Formula & System & Method & Remark & ⁶⁷Zn Fermi contact coupling constant [MHz] & ⁶⁷Zn hyperfine coupling Axx (smallest-magnitude principal value) [MHz] & ⁶⁷Zn hyperfine principal value (intermediate in magnitude) [MHz] & Largest-magnitude principal value of the ⁶⁷Zn hyperfine tensor [MHz] \\
\hline
underdense amorphous InGaZnO4 of density 5.24 g/cm³ & Zn atom (neighbours O at 1.87, 1.91 and 1.93 Å; nearest metal Ga at 3.16 Å; 2.49 Å from the defect) at interstitial H (charge 0; as H on metal; nearest metals Zn at 1.7 Å, In at 2.2 Å, Zn at 2.5 Å, Ga at 2.8 Å and In at 3.1 Å) & DFT (r2SCAN) & a learned potential made the glass; the structure isn't a minimum in HSE06; the isotropic part lacks core polarization; this form is never the stable one in HSE06 & -8.0 & -7.3 & -8.0 & -8.6 \\